r²SCAN molecular dynamics predicts that a primary Si recoil in SiGe (#216) (4-fold coordinated by Ge, 144 atoms in the cell, 0 K, knock-on direction ≈3° from [111] and 3° from an outward bond vector, Ge atom 2.4 Å ahead and 0.1 Å off that line) has a greatest kinetic energy of any other atom (after a recoil of 6.91 eV) of 3.5 eV, a greatest kinetic energy of any other atom (after a recoil of 8.29 eV) of 4.4 eV, a greatest kinetic energy of any other atom (after a recoil of 9.95 eV) of 5.5 eV, a greatest kinetic energy of any other atom (after a recoil of 11.9 eV) of 6.7 eV, a greatest kinetic energy of any other atom (after a recoil of 14.3 eV) of 8.3 eV and a greatest kinetic energy of any other atom (after a recoil of 15.7 eV) of 9.3 eV.